DFT results

[r2SCAN meta-GGA] Cu12Ca [No. 12], neutral V_{Cu} center (site 3 of 3), 26-atom simulation cell, Ca-rich chemical potentials: E_f = 1.00 eV
[r2SCAN meta-GGA] In6N5As [P31m], neutral As-on-In antisite (site 3 of 3), 36-atom cell, from the pure elements: E_f = 2.19 eV
[r2SCAN+SOC] MoTa8 [No. 139], neutral H_{i} center, pure-element reservoirs, 27-atom supercell (remark: doubtful: it includes the strain energy of another functional's geometry): E_f = -0.53 eV
[HSE06 hybrid DFT] Ga4InAu3Ba2 [No. 115], neutral V_{Au} center (5-fold site), pure-element reservoirs, 30-atom supercell (remark: doubtful: it includes the strain energy of another functional's geometry): E_f = 1.84 eV
[PET-OMAD-S (machine-learned potential)] In4Ir4Ba3 [No. 121], neutral V_{Ir} center, pure-element reservoirs, 33-atom supercell: E_f = 0.84 eV
[r2SCAN meta-GGA] Zn2Rh2Sr [No. 139], neutral Zn_{Rh} center (4-fold site), pure-element reservoirs, 30-atom supercell: E_f = -0.24 eV
[r2SCAN meta-GGA] Ni2RhFe [No. 123], neutral V_{Rh} center, pure-element reservoirs, 32-atom supercell: E_f = 2.20 eV
[r2SCAN meta-GGA] ZnCd5Mg2S8 [No. 8], neutral H_{i} center, pure-element reservoirs, 32-atom supercell: E_f = 2.35 eV
[HSE06 hybrid DFT] ZnMn3F8 [No. 21], neutral V_{F} center (site 2 of 3), pure-element reservoirs, 36-atom supercell (remark: not the ground state): E_f = 5.78 eV
[SG4] Ga7As2Sb5 [No. 119], neutral V_{Sb} center (site 2 of 3), pure-element reservoirs, 28-atom supercell (remark: doubtful: it includes the strain energy of another functional's geometry): E_f = 2.73 eV
[r2SCAN+rVV10] Mo3WS3Te5 [No. 6], neutral S_{Te} center (site 2 of 5), pure-element reservoirs, 24-atom supercell: E_f = -0.94 eV
[HSE06 hybrid DFT] Al8Cu2MoNb [No. 149], neutral Mo_{Cu} center (next to 9 Al and 3 Mo), pure-element reservoirs, 36-atom supercell (remark: doubtful: it includes the strain energy of another functional's geometry): E_f = -1.46 eV
[r2SCAN meta-GGA] RhCsSe2 [No. 160], neutral Cu_{i} center, pure-element reservoirs, 28-atom supercell: E_f = 1.84 eV
[r2SCAN meta-GGA] Pd2RbF5 [No. 74], neutral V_{F} center (site 2 of 2), pure-element reservoirs, 32-atom supercell: E_f = 2.53 eV
[r2SCAN meta-GGA] IrNaRbF6 [No. 149], neutral H_{i} center, pure-element reservoirs, 27-atom supercell: E_f = -0.08 eV
[PET-MAD-S 1.6 (machine-learned potential)] HfTe2 [No. 164], neutral V_{Te} center, in-plane strain: -2.4% biaxial, plane: (0001), cell size: 27 atoms, μ_Hf at the Hf-rich limit (remark: doubtful: it includes the strain energy of another functional's geometry): E_f = 1.28 eV
[DFT (PBEsol)] La2Cu3Ga [Fmmm], neutral La-on-Cu antisite (site 1 of 2), 36-atom cell, from the pure elements: E_f = 0.46 eV
[r2SCAN meta-GGA] InCu4Mn [No. 186], neutral In_{Cu} center (site 2 of 2), pure-element reservoirs, 36-atom supercell (remark: doubtful): E_f = 0.74 eV
[DFT (PBEsol)] Pt3SrBa3 [No. 148], neutral V_{Sr} center, pure-element reservoirs, 28-atom supercell: E_f = 2.45 eV
[vdW-DF-cx] AlRhRuSi [No. 216], neutral Al_{Si} center, pure-element reservoirs, 32-atom supercell (remark: doubtful: it includes the strain energy of another functional's geometry): E_f = -0.94 eV
[LAK] NbZrSe2Te2 [No. 10], neutral V_{Te} center, pure-element reservoirs, 24-atom supercell (remark: doubtful: it includes the strain energy of another functional's geometry): E_f = 1.56 eV
[PET-OMAD-S (machine-learned potential)] Al3Mg9Ba [No. 2], neutral V_{Al} center (next to 2 Al and 8 Mg), pure-element reservoirs, 26-atom supercell: E_f = 0.82 eV
[r2SCAN meta-GGA] Ru3CoNiAl5 [P4mm], neutral N interstitial, 40-atom cell, from the pure elements: E_f = 1.00 eV
[DFT (PBEsol)] BiLa2SbTe2 [No. 115], neutral Bi_{Te} center, pure-element reservoirs, 24-atom supercell: E_f = 1.89 eV
[r2SCAN meta-GGA] Sr4GeS5 [No. 79], neutral V_{S} center (5-fold site), pure-element reservoirs, 40-atom supercell: E_f = 3.92 eV
[DFT (PBEsol)] GeSi5 [No. 187], neutral V_{Si} center (site 4 of 5), 48-atom simulation cell, Ge-rich chemical potentials (remark: doubtful: the cell, or its vacuum, may be too small for this result): E_f = 2.62 eV
[DFT (PBEsol)] Co3VZr2 [No. 166], neutral antisite vanadium on the zirconium sublattice, pure-element reservoirs, 24-atom supercell: E_f = 0.86 eV
[PET-OMAD-S (machine-learned potential)] MoNbTa2B4 [No. 38], neutral V_{B} center (site 1 of 3), pure-element reservoirs, 24-atom supercell: E_f = 2.39 eV
[vdW-DF-cx] Zn2CuRu [No. 123], neutral V_{Zn} center, pure-element reservoirs, 32-atom supercell (remark: doubtful: it includes the strain energy of another functional's geometry): E_f = 2.82 eV
[r2SCAN meta-GGA] Al4Cu2NiRh [No. 38], neutral V_{Al} center (site 2 of 2), pure-element reservoirs, 32-atom supercell: E_f = 2.00 eV
[r2SCAN meta-GGA] Zn2Mg2Se3Te [No. 8], neutral V_{Mg} center (site 1 of 2), pure-element reservoirs, 32-atom supercell: E_f = 4.83 eV
[r2SCAN+D3(BJ)] Al4Ga3InCa2 [No. 115], neutral V_{Ga} center (4-fold site), pure-element reservoirs, 40-atom supercell: E_f = 0.79 eV